transition-state theory with Eckart tunneling on ωB97M-V//ωB97X-D3(BJ) gives the gas-phase protolysis MoO2Br2 + N2H4 → MoO2(NH2NH)Br + HBr (remark: this method missed its lab check on rates) a log10(k∞/cm³ molecule⁻¹ s⁻¹) at 100 °C of -16.4, a log10(k∞/cm³ molecule⁻¹ s⁻¹) at 200 °C of -16.2, a log10(k∞/cm³ molecule⁻¹ s⁻¹) at 300 °C of -16.0 and a log10(k∞/cm³ molecule⁻¹ s⁻¹) at 400 °C of -15.8.

transition-state theory with Eckart tunneling on PW6B95-D3(BJ)//ωB97X-D3(BJ) predicts that the gas-phase reaction Hf(CH3O)3Cp + cyclo[OSiH2OSiH2OSiH2] → Hf(OSiH2OSiH2OSiH2(cyclo[CHCHCHCHCH]))(CH3O)3 (second reactant: a molecular model of a siloxane ring of three Si; surface modeled: silica) (remark: not checked against measurements) has a log10(k∞/cm³ molecule⁻¹ s⁻¹) at 100 °C of -34.0, a log10(k∞/cm³ molecule⁻¹ s⁻¹) at 200 °C of -30.2, a log10(k∞/cm³ molecule⁻¹ s⁻¹) at 300 °C of -27.7 and a log10(k∞/cm³ molecule⁻¹ s⁻¹) at 400 °C of -25.9.

transition-state theory with Eckart tunneling on ωB97M-V//ωB97X-D3(BJ) predicts that the reaction WCl₅(g) + SiH₃N(CH₃)₂(g) → W(N(CH₃)₂)Cl₄(g) + SiH₃Cl(g) (ligand exchange) (remark: not checked against measurements; overstated, as the saddle lies below the reactants; strong spin-orbit coupling is left out) has a log10(k∞/cm³ molecule⁻¹ s⁻¹) at 100 °C of -16.3, a log10(k∞/cm³ molecule⁻¹ s⁻¹) at 200 °C of -16.3, a log10(k∞/cm³ molecule⁻¹ s⁻¹) at 300 °C of -16.2 and a log10(k∞/cm³ molecule⁻¹ s⁻¹) at 400 °C of -16.2.

transition-state theory with Eckart tunneling on r²SCAN-D4//ωB97X-D3(BJ) gives the gas-phase ligand-exchange reaction WF₆ + SiH₂I₂ → WF₅I + SiH₂FI (remark: not checked against measurements) a log10(k∞/cm³ molecule⁻¹ s⁻¹) at 100 °C of -32.2, a log10(k∞/cm³ molecule⁻¹ s⁻¹) at 200 °C of -28.6, a log10(k∞/cm³ molecule⁻¹ s⁻¹) at 300 °C of -26.2 and a log10(k∞/cm³ molecule⁻¹ s⁻¹) at 400 °C of -24.5.